{"compound": "RuPt2", "space_group": "I4/mmm", "method": "PBEsol+DMFT", "calculated band gap [eV]": 0.0}
{"compound": "(001)-oriented orthorhombic Cr6Rh5Pt surface", "space_group": "Immm", "system": "5.6 Å film", "method": "v2-sregTM", "remark": "doubtful", "calculated band gap [eV]": 0.0}
{"compound": "cubic CsBH4 (cesium tetrahydridoborate)", "space_group": "F-43m", "system": "(001) facet, 3.6 Å film", "method": "DFT (PBEsol)", "calculated band gap [eV]": 5.2}
{"compound": "(010)-oriented M'-type gadolinium orthotantalate surface", "system": "10.9 Å film", "method": "HSE06 hybrid DFT", "remark": "doubtful: the k-points may have missed a band edge, or a crossing of bands", "calculated band gap [eV]": 5.7}
{"compound": "Tl2SeBr6", "space_group": "I4/m", "system": "(101) surface, 5.9 Å film", "method": "HSE06 hybrid DFT", "calculated band gap [eV]": 2.9}
{"compound": "(11-20)-oriented rhombohedral Pb5Se2Te3 surface", "space_group": "R-3m", "system": "8.9 Å film", "method": "DFT (PBEsol)", "calculated band gap [eV]": 0.8}
{"compound": "MnPt4Co5", "space_group": "P4/m", "method": "PBEsol+DMFT", "calculated band gap [eV]": 0.0}
{"compound": "(100)-oriented orthorhombic Ba6Au2Al surface", "space_group": "Fmmm", "system": "8.5 Å film", "method": "HSE06 hybrid DFT", "calculated band gap [eV]": 0.0}
{"compound": "AgSn2Se3", "space_group": "Immm", "system": "(010) surface, 11.4 Å film", "method": "DFT (PBEsol)", "calculated band gap [eV]": 0.0}
{"compound": "tetragonal Ti2CrRh", "space_group": "P4/mmm", "method": "DFT-LDA", "calculated band gap [eV]": 0.0}
{"compound": "orthorhombic CaAgSb", "space_group": "Pnma", "method": "r2SCAN meta-GGA", "calculated band gap [eV]": 0.2}
{"compound": "Ti2GeO6", "space_group": "C222", "method": "GW (G0W0 from PBE)", "calculated band gap [eV]": 6.3}